Simulation summary

crystal & symmetry & theory & result \\
\hline
MnPtHfO6 & P42nm & r²SCAN+U & elastic modulus c11 282 GPa; elastic modulus c12 225 GPa; elastic modulus c13 173 GPa; elastic modulus c33 434 GPa; elastic modulus c44 102 GPa; elastic modulus c66 225 GPa \\
Sc8Fe2Pd & C2/m & r2SCAN meta-GGA & EFG V_zz (Fe) 1.07 ×10²¹ V/m²; electric field gradient asymmetry η at the iron nucleus 0.28; EFG V_zz (Pd) 21.2 ×10²¹ V/m²; electric field gradient asymmetry η at the palladium nucleus 0.53; absolute value of the nuclear quadrupole coupling constant of palladium 338 MHz; highest Pd NQR frequency 96.6 MHz \\
Na2YbP2O7 & P-1 & HSE06 hybrid DFT & calculated E_g 2.00 eV \\
ScRhPtIn & I-4m2 & r2SCAN meta-GGA & imaginary part of the interband dielectric function at 3 eV 12; imaginary part of the interband dielectric function at 5 eV 11 \\
SrGe2B2O8 & Pnma & r2SCAN meta-GGA & elastic modulus c44 53.0 GPa; elastic modulus c55 65.9 GPa; elastic modulus c66 45.0 GPa \\
K4NpO5 & P-1 & r2SCAN meta-GGA & total magnetic moment per atom 0.00 μB/atom \\
Sc2MgNb & Cmmm & r2SCAN meta-GGA & unscreened Drude plasma energy 3.83 eV; lowest of the three principal unscreened plasma energies 3.23 eV; energy of the lowest plasmon mode 12.77 eV; −ε_1/ε_2 at 633 nm 0.21; percentage of solar radiation absorbed by an opaque slab 39 %; luminous transmittance of a 10 nm thick film 26 % \\
YRh5 & P6/mmm & r2SCAN meta-GGA & Rh–Rh nearest-neighbor distance 2.59 angstrom; minimum yttrium–rhodium bond distance d_min 2.99 angstrom \\
La2AgAl4Ge3 & P-4m2 & r2SCAN meta-GGA & plasma energy ħω_p 3.87 eV; rms electron group velocity at E_F 5.53 ×10⁵ m/s; λ × ρ_0 19.8 ×10⁻¹⁶ Ω m²; smallest principal plasma frequency 3.62 eV; highest plasma frequency ω_p in any direction 4.33 eV; ρ_0λ along the best axis 16.3 ×10⁻¹⁶ Ω m² \\
Bi6ZnO8(SO4)2 & C2 & r2SCAN meta-GGA & 3p-projected electron count per S site in the occupied bands 1.2; centroid of the occupied S 3p PDOS (E_VBM = 0) -6.59 eV; 2p-projected electron count per O site in the occupied bands 5.0; centroid of the occupied O 2p PDOS (E_VBM = 0) -2.79 eV \\
Mg2In8Bi & P4/mmm & r2SCAN meta-GGA & real part ε_1 of the complex permittivity for 633 nm light -37; ε_2 at 633 nm 21 \\
RbCrW2O8 & P-3m1 & r²SCAN+U shifted to the HSE06 gap & long-wavelength limit of the optical refractive index n_∞ 1.81; high-frequency relative permittivity 3.28; refractive index at 589 nm 1.85; long-wavelength birefringence 0.011; birefringence at 589 nm 0.008; constringence 34 \\